Computed values

[harmonic transition-state theory on rev-vdW-DF2] decomposition of adsorbed CCHCCHC to adsorbed CCHC and adsorbed CHC on the Ru(0001) surface (remark: this method missed its lab check on barriers): log10 of the forward rate constant in s⁻¹ (200 °C) = 1.5, log10 of the forward rate constant in s⁻¹ (300 °C) = 3.7, log10 of the forward rate constant in s⁻¹ (400 °C) = 5.2, log10 of the backward rate constant in s⁻¹ (300 °C, per site at unit coverages) = 3.9
[HISS + one-dimensional multiphonon theory with HSE06 coupling] silicon, Bi substitutional, overall spin moment 0 μB when the defect charge is +1, 1 μB when it is 0 (remark: depends on the cell's size; such values missed their lab check badly, and real capture can be far faster): direct multiphonon capture cross-section at 300 K (electron capture at charge +1) = 1.2e-14 cm²
[HSE06 on r2SCAN+rVV10 geometries] cation-anion co-doped m-ZrO2 (P21/c), Al on 6.25% of cation sites, F on 3.12% of anion sites, σ = 0, single SQS configuration, Zr30Al2O62F2 (remark: not checked against measurements): energy relative to the polar Pca21 phase = -60.4 meV per formula unit
[HSE06-D3//r2SCAN+rVV10] O3 adsorbed at the bare (010) face of α-MoO3, intact molecule, surface coverage 0.77 nm^-2: adsorption energy (negative if bound) = -0.13 eV
[scalar-relativistic r2SCAN] pair of neutral Ag and In atoms in vacuum, lowest electronic state found, unrestricted calculation (remark: spin-contaminated, so the true ground state's may differ): net number of unpaired spins (0.6 Å apart) = 0.00
[PBE0-D3(BJ)] gas-phase reaction PbF2 → PbF + F: Pb-F distance to the leaving ligand in the reactant = 2.036 Å, total Wiberg-Mayer bond order to the leaving ligand = 0.66, relaxed force constant of the bond that breaks = 289 N/m, Bader charge on the leaving ligand in the reactant = -0.72 e, electronic dissociation energy to unrelaxed fragments = 479 kJ/mol
[harmonic transition-state theory on r2SCAN+rVV10//rev-vdW-DF2] cleavage of chlorine from surface-bound Al(C2H5)2Cl, with Al(C2H5)2 and Cl both staying adsorbed, on θ-CuAl2(001) terminated by aluminum (remark: the same calculation in rev-vdW-DF2 missed its lab check on barriers): log10 of the forward rate constant in s⁻¹ (200 °C) = 8.5, log10 of the forward rate constant in s⁻¹ (300 °C) = 9.1, log10 of the forward rate constant in s⁻¹ (400 °C) = 9.6, log10 of the backward rate constant in s⁻¹ (300 °C, per site at unit coverages) = 11.8, log10 of the reaction probability per collision from the gas (300 °C) = 0.0
[RPBE//rev-vdW-DF2] SiClI3 on the Si-terminated (110) surface of Mo5Si3 (remark: the same calculation in rev-vdW-DF2 missed its lab check on binding energies; some starts fell apart, so it may be short-lived): harmonic free energy of adsorption at 10 Pa (200 °C) = 0.76 eV, harmonic free energy of adsorption at 10 Pa (300 °C) = 1.04 eV, harmonic free energy of adsorption at 10 Pa (400 °C) = 1.31 eV
[PBE0-D3(BJ)] gaseous La(tBu)3: La-C distance (centre to ligand) = 2.463 Å, intrinsic atomic orbital charge on the central La = 0.97 e, Bader charge on the central La = 1.76 e
[rev-vdW-DF2] Mo(N(CH3)2) adsorbed on Mo(110) precovered with 10.7 O per nm², A = 1.12 nm² (remark: the layer rearranges into a higher form than its reference, and a lower one may exist; the layer has a lower arrangement that the search missed): shortest bond from adsorbate Mo to surface Mo = 2.46 Å, shortest bond from adsorbate N to surface Mo = 2.23 Å, Mo-C bond length within the adsorbate = 2.47 Å, Mo-H bond length within the adsorbate = 2.08 Å, C-H bond length within the adsorbate = 1.15 Å, Mo-N bond length within the adsorbate = 2.06 Å
[optB88-vdW//PBE0-D3(BJ)] gas-phase reaction Al(C2H5)2Cp → AlCp + CH3CH2CH2CH3 (remark: not checked against measurements): reaction enthalpy at 298 K = 11.4 kJ/mol
[a collision-limit estimate on ωB97M-V//PBE0-D3(BJ)] the gas-phase reaction [Ga(OtBu)]2 → 2 Ga(OtBu) (remark: not checked against measurements): log10 of an upper bound on the high-pressure rate constant in s⁻¹ (200 °C) = 7.3, log10 of an upper bound on the high-pressure rate constant in s⁻¹ (300 °C) = 9.5, log10 of an upper bound on the high-pressure rate constant in s⁻¹ (400 °C) = 11.0
[rev-vdW-DF2//r2SCAN+rVV10] amorphous SiO2 with 4.1 OH per nm², reaction [C6H4N3]* + Mo(CO)6 → [C6H4N3]Mo(CO)5* + CO at a full inhibitor layer of benzotriazole (bound by benzotriazole + OH* → C6H4N3* + H2O; 2.1 per nm²), 1.45 nm² cell (remark: not checked against measurements; one patch of a glass that a learned potential made; the slab has a lower form): reaction energy (from the separated reactants to the adsorbed products) = 0.14 eV, reaction energy (from the separated reactants to the separated products) = 0.30 eV
[r2SCAN] Al0.67Sc0.33N:Be,O (rock salt, Be cation fraction 8.33%, O anion fraction 8.33%), σ = 0, single SQS configuration, Al28Sc16Be4N44O4 (remark: the same calculation in r2SCAN+rVV10 missed its lab check): energy relative to the wurtzite phase = 150.9 meV per formula unit
[r2SCAN+rVV10] Cu(100) surface carrying 15.8 adsorbed nitrogen atoms per nm², with no termination before adsorption, cell area 1.01 nm² (remark: a rebuilt layer, which a real surface needn't reach; from a provisional projection): mean ICOHP of the intact back bonds to Cu before the modification (lifted surface Cu bonded to 2 N of the added atoms) = -0.97 eV, mean ICOHP of the intact back bonds to Cu after the modification (lifted surface Cu bonded to 2 N of the added atoms) = -0.46 eV
[ωB97M-V//ωB97X-D3(BJ)] gas-phase reaction TiOF2⁻ → TiOF⁻ + F (remark: not checked against measurements; a ground state's spin is unsure): dissociation energy at 0 K = 6.81 eV
[r2SCAN+rVV10] Ga-substituted wurtzite Al0.67Sc0.33N (16.7% cation-site substitution), (0001) film, +2% epitaxial strain, one Al24Sc16Ga8N48 SQS supercell, single-domain state (remark: not checked against measurements): piezoelectric constant e33 = 3.07 C/m², piezoelectric constant e31 = -0.66 C/m², piezoelectric constant e15 = -0.13 C/m², piezoelectric constant e31,f of a clamped film = -2.88 C/m²
[HSE06 on r2SCAN geometries] reduced-density amorphous InGaZnO4 (ρ = 5.24 g cm⁻³), Ga atom (bonded to 4 O; to 5 O without the defect; 2.01 Å from the defect) at an O vacancy (charge +2; the missing O was bonded to 1 In, 2 Ga and 1 Zn; nearest metals Ga at 1.9 Å, Ga at 2.0 Å, Zn at 2.1 Å, In at 2.5 Å and Zn at 3.7 Å) (remark: such values missed their lab check; a learned potential made the glass; includes a lasting rearrangement of the glass): quadrupole coupling C_Q of ⁷¹Ga = 24.1 MHz
[optB86b-vdW on r2SCAN geometries] WC (P-6m2), Mn on C's site (remark: not checked against measurements): solution energy (against bulk Mn and diamond) = 5.20 eV
[harmonic transition-state theory on rev-vdW-DF2] surface reaction NH3* + Br* → NH2* + HBr* on the Si-terminated (112) surface of tetragonal MoSi2 (remark: this method missed its lab check on barriers; a lower minimum lies just before the saddle): log10 of the forward rate constant in s⁻¹ (200 °C, per site at unit coverages) = 1.9, log10 of the forward rate constant in s⁻¹ (300 °C, per site at unit coverages) = 4.0, log10 of the forward rate constant in s⁻¹ (400 °C, per site at unit coverages) = 5.5
[r2SCAN ΔSCF on r2SCAN+rVV10 geometries] clean RuAl(110) surface, surface Ru atom (bonded to 6 Al and 4 Ru, and to 2 C of the adsorbate; 0.1 Å above the adsorbate-free surface's top heavy atom; one of 2 alike) beside intact adsorbed pyrrole, surface coverage 1.00 nm⁻² (remark: its lab check passed, but had no case like this; its calibration, in a metal, may not carry over): core-level Ru 3d5/2 binding energy (from the Fermi level, calibrated to one measured line) = 278.92 eV
[DD-PBE0 on HSE06 geometries] monoclinic HfO2 (P21/c), Cr on Hf's site, charge +1, spin 1/2, about C1 symmetry, nucleus: O with 1 Cr at 1.83 Å and 2 Hf at 2.10 to 2.12 Å, 1.83 Å from the atom with the most spin: isotropic ¹⁷O hyperfine coupling a = 4.16 MHz, axial ¹⁷O hyperfine coupling b (A∥ = a + 2b) = -6.14 MHz, quadrupole coupling eQVzz/h of ¹⁷O = -4.07 MHz, net spin on the atom (in its Voronoi cell) = -0.019 electrons
[r2SCAN+rVV10] clean In2O3(111) slab with the bixbyite structure, reaction In* + iPrOH(g) → In(OiPr)* + H* (on O) at a top In atom (originally bonded to 5 O), cell area 1.78 nm² (remark: not checked against measurements; a state may be metastable): reaction energy of the ligand's uptake = -0.84 eV
[HSE06 on r2SCAN geometries] amorphous indium gallium zinc oxide with an atomic ratio of In:Ga:Zn = 1:2:1, O atom (bonded to 3 Ga and 1 Zn at 1.92 to 2.21 Å), non-defective cell, melt-quench realization 1 (remark: such values missed their lab check; a learned potential made the glass): quadrupole coupling C_Q of ¹⁷O = 3.85 MHz